## thermal ALD cycle NiCl2 → purge → SiH3Cl → purge for NiSi2 on the Si-terminated (111) surface of NiSi2, doses: 10 Pa for 2 s then 100 Pa for 10 s, with 5 s purges
a mean-field microkinetic model on RPBE//rev-vdW-DF2 (worse than guessing on published processes) results
remark: this model missed its lab check; growth from the precursor alone may be false; some by-products' volatility is assumed; saturation is unsure, as dense layers rebuild the surface; no growth of NiSi2; that may be false, as this functional puts deposition too far uphill
net growth per cycle of nickel at a deposition temperature of 100 °C: 0.00 atoms/nm²
net growth per cycle of silicon at a deposition temperature of 100 °C: 0.00 atoms/nm²
net growth per cycle of nickel at a deposition temperature of 400 °C: 0.035 atoms/nm²
net growth per cycle of silicon at a deposition temperature of 400 °C: 0.013 atoms/nm²